| crystal | symmetry | case | method | remark | result |
|---|---|---|---|---|---|
| tetragonal Hf3Os2AuBi | I4/mmm, tetragonal | - | r²SCAN | with spin-orbit coupling | energy above competing phases 92 meV/atom |
| NaSrSmO3 | Imm2 | - | r²SCAN | - | density 5.51 g/cm³; energy above competing phases 23 meV/atom |
| monoclinic Mn3V3O8 | C2/m, monoclinic | - | r²SCAN | - | volume 10.9 Å³/atom |
| hexagonal TaNiAs2 | P63/mmc, hexagonal | - | r²SCAN | - | shear modulus 90 GPa; Young's modulus 227 GPa |
| tetragonal K2Zn21Se22 | P-4m2, tetragonal | - | r2SCAN+rVV10 | - | mean surface energy of the equilibrium shape 0.37 J/m²; share of the equilibrium shape on its main form of face 54 %; flatness of the equilibrium shape 2.47; elongation of the equilibrium shape 1; sphericity of the equilibrium shape 0.74; formation energy of a 5 nm particle -0.766 eV per atom |
| ReGe2 | C2/m | - | r²SCAN | - | shear modulus 104 GPa; Young's modulus 260 GPa |
| CdZnGaAsS2 | P3m1 | - | G0W0 from r2SCAN (with r2SCAN's spin-orbit coupling added) | - | calculated least direct gap by G0W0 with spin-orbit coupling 1.66 eV; calculated excess of the least direct gap over the band gap by G0W0 with spin-orbit coupling 0.00 eV |
| hexagonal ErMgNi | P-62m, hexagonal | (11-20) slab, no spin | r²SCAN | - | surface energy 1.13 J/m2 |
| W2Co3Si Laves phase | - | - | r²SCAN | - | volume 11.8 Å³/atom |
| orthorhombic Al4As2Se3 | Imm2, orthorhombic | - | r²SCAN | - | calculated band gap 1.74 eV |
| tetragonal CuMg2AlTe4 | I-4, tetragonal | - | HSE | - | calculated band gap 2.57 eV |
| AgCdI3 | R-3 | - | HSE | - | calculated least direct gap 2.92 eV; density 5.16 g/cm³; energy above competing phases 42 meV/atom |